DFT results

RhAgTe4 in P2/m by r2SCAN+rVV10 -> density of states within about 0.4 eV of the Fermi level 0.351 states/eV per atom
Sc₂OS in R3̄m by SevenNet-l3i5 (machine-learned potential) -> energy of formation -2.38 eV per atom
ordered Sn₀.₂₅Si₀.₇₅O₂ in P4̄ by DFT (PBEsol) -> calculated smallest direct gap 3.964 eV
KRbCl₂F₂ in Cmcm by DFT (r2SCAN) -> energy of formation -2.00 eV per atom
NaBiHf2O6 in Imm2, +2% uniaxial strain along [001] by DFT (PBEsol) (remark: without LO-TO splitting) -> top optical phonon 781 cm⁻¹
BaCaHg₂Al₂ in P3̄m1 by hybrid DFT (HSE06) (remark: without LO-TO splitting) -> top optical phonon 250 cm⁻¹
Mg₂Zn₅S₇ in R3m, on the lattice of Mg2Cd5S7 by vdW-DF-cx -> calculated smallest direct gap 1.474 eV
Ti₂WZn in Fm3̄m by PET-OMat-S (machine-learned potential) -> lowest optical phonon at the zone centre (negative if imaginary) 147.2 cm⁻¹
Ca₂InGaN₂ in P4mm, at 3 GPa by hybrid DFT (HSE06) -> density of states within about 0.2 eV of the Fermi level 0.106 states/eV per atom
Cu2MnSiSe4 in I-42m, +0.8% biaxial strain in the (001) plane by hybrid DFT (HSE06) -> lattice constant a 5.725 Å, lattice constant c 10.86 Å, density 4.907 g/cm³, mean distance to the nearest neighbour 2.369 Å, shortest distance from Se to its first shell of neighbours 2.296 Å, longest distance from Se to its first shell of neighbours 2.593 Å
TlSiS₃ in P3̄1m by SOGGA (remark: doubtful: it includes the strain energy of another functional's geometry) -> energy of formation -0.36 eV per atom
Ni2AuIn in P4/mmm by PET-OMat-S (machine-learned potential) -> volume 14.8 Å³ per atom
K₂YBiSe₃S in Pm by hybrid DFT (HSE06) -> mean electron mass 0.34 electron masses
HgZnGe₂Bi₄ in I4̄ by SevenNet-l3i5 (machine-learned potential) -> elastic constant C44 6.03 GPa, Poisson's ratio (Hill average) 0.428, longitudinal speed of sound in a polycrystal 2.389 km/s, transverse speed of sound in a polycrystal 0.845 km/s, elastic Debye temperature 87.24 K
CdSnAsSb in I2₁2₁2₁ by vdW-DF-C09 -> calculated band gap 0.00 eV
MgHfPt₄Zn₂ in P4/mmm by hybrid DFT (HSE06) (remark: doubtful: it includes the strain energy of another functional's geometry) -> energy of formation -0.94 eV per atom